Calculated properties

At the DFT (r2SCAN) level, the (111) face of pyrochlore Lu2Sn2O7 shows a surface energy of 1.3 J/m².
According to r2SCAN+rVV10, the (118) surface of Pd7InGa2 (I4/mmm) has a surface energy of 1.6 J/m².
At the r2SCAN+rVV10 level, the (102) surface of Y2Ga (Pnma) shows a surface energy of 1.3 J/m².
At the DFT (r2SCAN) level, the (51-2) face of CuMgInTe3 (copper magnesium indium telluride) (Cm) shows a surface energy of 0.4 J/m².
At the DFT (r2SCAN) level, the (105) surface of AgZnInTe3 (I-42d) (remark: perhaps lowered by a distortion) shows a surface energy of 0.3 J/m².
At the DFT (r2SCAN) level, the (001) surface of KNb4O6 (P4/mmm) shows a surface energy of 0.9 J/m².
At the r2SCAN+rVV10 level, the (11-20) face of hexagonal Sm(OH)3 shows a surface energy of 0.7 J/m².
According to DFT (r2SCAN), the (0001) face of AlB2-type ScB2 (P6/mmm) has a surface energy of 3.4 J/m².
At the r2SCAN+rVV10 level, the (111) face of InSn3Te4 (indium tin telluride) (P4/mmm) shows a surface energy of 0.4 J/m².
At the DFT (r2SCAN) level, the (111) face of Pt8In2P (platinum indium phosphide) (P4/mmm) shows a surface energy of 1.6 J/m².
At the r2SCAN+U level, the (210) face of PdCrSbO6 (P4_2nm) shows a surface energy of 1.4 J/m².
At the DFT (r2SCAN) level, the (013) face of BaY2MgO5 (barium yttrium magnesium oxide) (Immm) shows a surface energy of 1.1 J/m².
According to DFT (r2SCAN), the (211) face of BaTiO3 (barium titanium oxide) (Amm2) has a surface energy of 1.1 J/m².
At the r2SCAN+rVV10 level, the (312) surface of chalcopyrite CdSnAs2 (I-42d) shows a surface energy of 0.8 J/m².
According to r2SCAN+rVV10, the (110) surface of SrPtAs (P213) has a surface energy of 1.0 J/m².
At the r2SCAN+rVV10 level, the (210) face of CdSiN2 (Pna2_1) shows a surface energy of 2.0 J/m².